First-principles data

formula, symmetry, method, remark, "κ_e (Wiedemann–Franz, 300 K) [W/mK]", Pugh's ratio B/G, longitudinal wave velocity [km s⁻¹], shear sound velocity [km s⁻¹], average sound velocity [km s⁻¹], Debye temperature θ_D [K], minimum lattice thermal conductivity κ_min [W/mK]
Al4 V2 Y1, I4/mmm, r²SCAN, "metallic, and in good metals electrons carry most of the heat", 28, 1.24, 7.17, 4.47, 4.92, 569, 1.3
B3 W2, Imm2, r²SCAN, "metallic, and in good metals electrons carry most of the heat", 54, 1.42, 6.96, 4.20, 4.64, 648, 1.9
Heusler MgNi2In, -, r²SCAN, "metallic, and in good metals electrons carry most of the heat", 120, 2.79, 4.92, 2.42, 2.72, 333, 0.92
As4 Mo5, I4/m, r²SCAN, "metallic, and in good metals electrons carry most of the heat", 16, 1.79, 5.77, 3.26, 3.63, 421, 1.0